Simulation summary

| formula | space group | case | method | remark | result |
|---|---|---|---|---|---|
| baddeleyite-type HfO₂ | - | oxygen-site tellurium, on the O site with 4 Hf neighbours at a mean 2.20 Å, net spin 0 μB at charge +6 and 1 μB at charge +5 | HISS | it has rearranged away from the named sites; one charge is never the lowest (negative U); an unsure charge correction; such values missed their lab check | vertical emission energy if radiative (electron capture at charge +6) 2.37 eV |
| 4H-SiC | - | silicon self-interstitial, net spin 1 μB at charge +1 and 0 μB at charge 0 | r2SCAN meta-GGA | a lower state was found; one charge is never the lowest (negative U); such energies were too low in their lab check | vertical emission energy if radiative (electron capture at charge +1) 0.76 eV; vertical photoionization energy (electron release from charge 0) 1.55 eV; vertical emission energy if radiative (hole capture at charge 0) 1.06 eV; vertical photoionization energy (hole release from charge +1) 1.84 eV |
| α-quartz SiO₂ | P3₂21 | gold in an interstitial position, net spin 1 μB at charge 0 and 0 μB at charge -1, in a metastable form at charge 0 | HSE06 hybrid DFT | one charge is never the lowest (negative U); such energies were too low in their lab check | vertical emission energy if radiative (electron capture at charge 0) 3.60 eV; vertical photoionization energy (electron release from charge -1) 5.58 eV; vertical emission energy if radiative (hole capture at charge -1) 2.25 eV; vertical photoionization energy (hole release from charge 0) 4.22 eV |
| diamond cubic Si | Fd-3m | Bi on Si's site, net spin 0 μB at charge +1 and 1 μB at charge 0 | HISS | depends on the cell's size; such values missed their lab check | vertical emission energy if radiative (hole capture at charge 0) 1.39 eV; vertical photoionization energy (hole release from charge +1) 1.41 eV |
| beta-Ga₂O₃ | C2/m | carbon in an interstitial position, net spin 1 μB at charge +1 and 0 μB at charge 0, in a metastable form at charge +1 | HISS | one charge is never the lowest (negative U); the host also self-traps holes; such values missed their lab check | vertical emission energy if radiative (hole capture at charge 0) 2.07 eV; vertical photoionization energy (hole release from charge +1) 4.88 eV |
| sapphire (Al₂O₃) | - | ruthenium in an interstitial position, net spin 0 μB at charge +2 and 1 μB at charge +1 | HISS | such values missed their lab check | vertical emission energy if radiative (electron capture at charge +2) 1.53 eV; vertical photoionization energy (electron release from charge +1) 5.18 eV; vertical emission energy if radiative (hole capture at charge +1) 4.27 eV; vertical photoionization energy (hole release from charge +2) 7.91 eV |
| monoclinic ZrO₂ | P2₁/c | hydrogen in an interstitial position, net spin 0 μB at charge +1 and 1 μB at charge 0 | HISS | one charge is never the lowest (negative U); the host also self-traps holes; such values missed their lab check | vertical emission energy if radiative (hole capture at charge 0) 4.79 eV |
| zinc-blende GaAs | F-43m | Pt on Ga's site, net spin 0 μB at charge -1 and 1 μB at charge -2 | HISS | the spin is unsure; a lower electronic state was found; such values missed their lab check | vertical emission energy if radiative (electron capture at charge -1) 0.21 eV; vertical photoionization energy (electron release from charge -2) 0.70 eV; vertical emission energy if radiative (hole capture at charge -2) 1.01 eV; vertical photoionization energy (hole release from charge -1) 1.51 eV |
| zinc-blende Si₀.₅Ge₀.₅ | F4̄3m | silicon-site chromium, an ordered alloy, net spin 2 μB at charge 0 and 3 μB at charge -1 | DD-r²SCAN | may be a broken-symmetry spin state; such values missed their lab check | vertical emission energy if radiative (electron capture at charge 0) 0.30 eV; vertical photoionization energy (electron release from charge -1) 0.55 eV; vertical emission energy if radiative (hole capture at charge -1) 0.55 eV; vertical photoionization energy (hole release from charge 0) 0.80 eV |
| β-Si₃N₄ | - | silicon-site mercury, net spin 1 μB at charge -1 and 0 μB at charge -2 | HISS | such values missed their lab check | vertical emission energy if radiative (electron capture at charge -1) 4.03 eV; vertical photoionization energy (electron release from charge -2) 5.33 eV; vertical emission energy if radiative (hole capture at charge -2) 1.29 eV; vertical photoionization energy (hole release from charge -1) 2.60 eV |
| C | Fd-3m | F on C's site, net spin 1 μB at charge 0 and 2 μB at charge -1 | HSE06 hybrid DFT | may be a broken-symmetry spin state; such energies were too low in their lab check | vertical emission energy if radiative (electron capture at charge 0) 1.73 eV; vertical photoionization energy (electron release from charge -1) 1.89 eV; vertical emission energy if radiative (hole capture at charge -1) 3.41 eV; vertical photoionization energy (hole release from charge 0) 3.56 eV |
| hexagonal GaN | - | gallium-site lithium, net spin 1 μB at charge -1 and 0 μB at charge -2 | r2SCAN meta-GGA | such energies were too low in their lab check | vertical emission energy if radiative (electron capture at charge -1) 1.09 eV; vertical photoionization energy (hole release from charge -1) 1.27 eV |
| ordered Hf₀.₅Zr₀.₅O₂ | Pc | oxygen vacancy, on the O site with 2 Hf + 1 Zr neighbours at a mean 2.11 Å, net spin 0 μB at charge +2 and 1 μB at charge +1 | r2SCAN meta-GGA | such energies were too low in their lab check | vertical emission energy if radiative (electron capture at charge +2) 0.44 eV; vertical photoionization energy (electron release from charge +1) 2.62 eV |